We ran r2SCAN meta-GGA on a Zn atom (bonded to 4 O; 3.12 Å from the defect) at an O vacancy holding one H (charge -1; as H on metal; the missing O was bonded to 1 In, 1 Ga and 2 Zn; nearest metals In at 1.7 Å, In at 2.1 Å, Zn at 2.2 Å, Ga at 2.7 Å and Zn at 3.2 Å) in a-In–Ga–Zn–O with cation ratio In:Ga:Zn = 1:1:2 (remark: not checked against measurements; a learned potential made the glass; metals trap two of the electrons, and in HSE06 such forms are almost never as stable as charge +1; includes a lasting rearrangement of the glass; without the cell's charged background, about 0.2 eV higher per unit of positive charge; with the core hole its sign may differ) and found that its initial-state contribution to the Zn 1s binding energy shift from the average over Zn atoms in the defect-free film is -0.30 eV and its Zn 1s binding energy shift without final-state effects, relative to the same atom in the absence of the defect is 0.23 eV.
When H2 adsorbed on amorphous Al2O3 (7.2 OH/nm²) after the reaction Mo(C6H6)2 → Mo(C6H6)* + C6H6 (1.11 nm² periodic slab, gas held at 10 Pa) is calculated with transition-state theory on rev-vdW-DF2//r2SCAN+rVV10 (remark: not checked against measurements; one patch of a glass that a learned potential made; the precursor's own reaction is doubtful; the slab has a lower form), the base-10 logarithm of the equilibrium fractional coverage of the intact adsorbate at 250 °C, without reactions is -8.3.
When the gas-phase dissociative ionization e⁻ + GaMe2(NCO) → GaMe(NCO) + CH3⁺ + 2 e⁻ is calculated with PBE0-D3(BJ)//ωB97X-D3(BJ) (remark: not checked against measurements), the reaction threshold energy from thermochemistry at 0 K is 13.11 eV.
We ran r2SCAN-D4//PBE0-D3(BJ) on the gas-phase reaction AsH2(OiPr) → AsH3 + Me2CO (remark: not checked against measurements) and found that its reaction enthalpy at 298 K is 19.6 kJ mol⁻¹.
We ran LAK on r2SCAN geometries on an O atom (bonded to 3 In and 1 Zn at 2.10 to 2.33 Å) in low-density amorphous InGaZnO4 (5.24 g/cm³) (pristine, quenched model 3) (remark: such values missed their lab check; a learned potential made the glass) and found that its oxygen-17 quadrupolar coupling C_Q is 3.86 MHz.
When S_Si in Si (elemental silicon) (S = 1/2 center, net charge +1, symmetry ~C3v) is calculated with HSE06 hybrid DFT, the sum of S atomic spin populations is 0.04 electrons and the sum of Si atomic spin populations is 0.96 electrons.
When an O atom (of a hydroxyl; neighbours Zn at 2.00 Å (which has 5 O), In at 2.18 Å (6 O), In at 2.25 Å (6 O); H at 1.007 Å; 1.01 Å from the defect) at interstitial H (charge +1; as a hydroxyl; nearest metals Ga at 2.4 Å, In at 2.5 Å, Zn at 2.6 Å, In at 2.6 Å and Zn at 3.0 Å) in a-In–Ga–Zn–O with cation ratio In:Ga:Zn = 2:1:1 is calculated with r2SCAN ΔSCF (remark: a learned potential made the glass; without the cell's charged background, about 0.2 eV higher per unit of positive charge), the O 1s core-level binding energy shift relative to the O average in the defect-free film is 1.41 eV.
When the reaction O-H* + HfCp2Cl2 → O-Hf(C5H5)2Cl* + HCl (HfCp2Cl2 = dichlorobis(cyclopentadienyl)hafnium) on β-Si3N4(0001) with 6.0 OH and 6.0 NH per nm² (1.50 nm² cell, gas at 10 Pa) is calculated with transition-state theory on HSE06-D3(BJ)//r2SCAN+rVV10 (remark: r2SCAN+rVV10 missed its lab check on sticking probabilities; the saddle may be that of another motion; the slab has a lower form), the log₁₀ of the net reaction rate per surface site (s⁻¹) at 150 °C, side reactions ignored is -1.0, the log₁₀ of the net reaction rate per surface site (s⁻¹) at 250 °C, side reactions ignored is -1.0, the log₁₀ of the net reaction rate per surface site (s⁻¹) at 350 °C, side reactions ignored is -1.0 and the log₁₀ of the net reaction rate per surface site (s⁻¹) at 450 °C, side reactions ignored is -1.0.
When the hcp Ru(0001) / Ir2Si-terminated MnP-type IrSi(101) junction (listed from the bottom up, matched at 12:3 surface cells, strained by up to 2.1%, close-packed rows parallel) is calculated with r2SCAN meta-GGA (remark: an idealized interface), the σ_Bader(Ru, bottom) is 0.6 e/nm² and the net areal Bader charge of the upper IrSi layer is -0.6 e/nm².
When an O atom (bonded to 4 Zn at 1.90 to 2.03 Å) in amorphous indium-zinc oxide (1:5 In:Zn) (pristine, quenched model 1) is calculated with r2SCAN meta-GGA (remark: such values missed their lab check; a learned potential made the glass), the oxygen-17 quadrupolar coupling C_Q is -1.16 MHz and the asymmetry parameter of the nuclear quadrupole interaction is 0.55.
When H at the grain boundary of a Σ3 (112)[1-10] symmetric tilt bicrystal of fcc Cu (interstitial, 1.6 solute atoms/nm²) is calculated with r2SCAN meta-GGA, the nearest-neighbor H-Cu distance (shortest) is 1.73 angstrom, the H solute Bader net charge is -0.27 e and the solute-induced expansion normal to the boundary (relative to the clean boundary) is 0.04 angstrom.
We ran RPBE ΔSCF on r2SCAN+rVV10 geometries on an N atom (bonded to 2 C and Si) of intact adsorbed SiMe3(NMe2) on Ru(0001) with a quarter monolayer of atomic oxygen adsorbed at hcp hollows in a (2×2) arrangement (coverage 0.99 × 10¹⁴ cm⁻²) (remark: not checked against measurements) and found that its N 1s BE shift from N attached to 2 C and one Si in TMSDMA vapor, after addition of the adsorbate-free substrate's work function is -0.26 eV.
We ran PBEsol (partly with r2SCAN force constants) + T-matrix and Boltzmann transport on a manganese atom occupying a carbon lattice site in 3C-SiC in No. 216 (q = +1, spin moment 2 μB, Mn relaxed off-site into an interstitial-vacancy-like configuration, defect density 1e20 cm⁻³, T = 300 K, RTA without phonon-carrier scattering) (remark: the same calculation in r2SCAN missed its lab check on dopants that give free carriers; the defect's scattering is probably a little low; leaves out scattering by the defect's spin or reorientation; may not be converged in the phonon mesh; from a small supercell, whose images affect the defect strongly) and found that its ν at 50% cumulative κL is 1.8 THz and its phonon MFP at 50% thermal conductivity accumulation is 2900 nm.
We ran transition-state theory on r2SCAN+rVV10 (no better than guessing on published processes) on the initial uptake of tricarbonyl(trimethylenemethane)ruthenium after the inhibitor 3-hexyne (100 Pa; a full layer wherever it stays) on bare C54-TiSi2(001) substrate against an amorphous SiO2 substrate with 4.1 × 10¹⁴ OH/cm² (10 Pa precursor partial pressure) (remark: this method missed its lab check on sticking probabilities; first steps on ideal surfaces, not a film's selectivity; one patch of a glass that a learned potential made; the limits are for a further step that takes 1 s or no time; the reference surface relaxed to a lower form; the slab has a lower form; this approach missed its lab check on selectivity; uptake on TiSi2(001) is rough) and found that its lower-bound estimate of the decadic logarithm of the uptake-rate ratio of TiSi2(001) to SiO2 at 150 °C is -14.4, its lower-bound estimate of the decadic logarithm of the uptake-rate ratio of TiSi2(001) to SiO2 at 250 °C is -14.3, its lower-bound estimate of the decadic logarithm of the uptake-rate ratio of TiSi2(001) to SiO2 at 350 °C is -14.2, its log10(r_TiSi2(001)/r_SiO2) upper bound (150 °C) is -11.4, its log10(r_TiSi2(001)/r_SiO2) upper bound (250 °C) is -7.8 and its log10(r_TiSi2(001)/r_SiO2) upper bound (350 °C) is -4.6.
We ran HSE06 hybrid DFT on V_O in Mo(110)/a-Al2O3/Mo(110) (mixed Al/Mo site (1 Al, 3 Mo), 1.1 Å from the electrode's outermost plane at interface 1, 8.9×10¹³ cm⁻²) (remark: one site in one model; not checked against measurements) and found that its formation energy with the electron reservoir at the electrode Fermi level and O2 molecules as the atomic reservoir is 4.02 eV, its ΔE_scav for O from this site to an interstitial position in the bulk-like part of the electrode (< 0 favourable) is 3.62 eV and its ΔE(O: this site → nearer interface), negative if favorable is -0.13 eV.
We ran HSE06 ΔSCF on r2SCAN+rVV10 geometries on a surface Ga atom (bonded to H and 3 N; level with the surface's top heavy atom; one of 9 alike) of GaN(0001), with H on three in four of the top Ga atoms (remark: its lab check passed, but had no case like this; the slab has an unscreened polarization field; its calibration, in a metal, may not carry over) and found that its Ga 2p3/2 photoelectron peak position on a vacuum-referenced binding-energy scale calibrated with one experimental line is 1122.51 eV.